DFT results

| formula | symmetry | system | functional | remark | result |
|---|---|---|---|---|---|
| SbInNi2O6 | R3 | +2% equibiaxial strain in (0001) | DFT-PBEsol | - | volume 11.1 A^3/atom |
| PdRuSi2 | Pmc21 | - | SevenNet-l3i5 (machine-learned potential) | without LO-TO splitting | highest optical phonon frequency at Γ 389 cm-1 |
| CoAl | R-3m | - | DFT-PBE | - | magnetic moment 0.36 Bohr magnetons per atom |
| Ba2HfPbO6 | P4/mmm | +3% equibiaxial strain in (001) | DFT (LDA) | - | computed VBM–CBM gap 0.42 eV |
| YBa2Cu3O7 | Pmmm | +0.5% biaxial strain in the (001) plane | PET-MAD-S 1.6 (machine-learned potential) | - | strain energy Es 0.664 meV per atom; average in-plane stress (σxx + σyy)/2 (tensile > 0) 1.597 GPa |
| La4B2N5 | C2/m | - | PET-OMat-S (machine-learned potential) | - | volume 15.0 A^3/atom |
| CdZnSn2O6 | R3 | -0.5% equibiaxial strain in (0001) | SevenNet-0 (machine-learned potential) | - | volume 12.7 A^3/atom |
| laffittite (AgHgAsS3) | - | -3% equibiaxial strain in (001) | DFT-PBEsol | - | CBM effective mass 0.81 m_0 |
| Ge2SSe | - | 2D sheet | DFT-PBEsol | - | computed Eg (direct) 1.078 eV |
| HfSi7C8 | P3m1 | - | GFN1-xTB (tight binding) | - | direction-averaged hole mass mh (harmonic mean) 1.653 m_0 |
| Ti2PtNiGe2 | P-4m2 | - | r²SCAN+rVV10 | - | direction-averaged hole mass mh (harmonic mean) 0.699 m_0 |
| Ge3Si3C2 | R3m | - | DFT-PBEsol | - | DOS within ~0.2 eV of EF 0.155 states/eV per atom |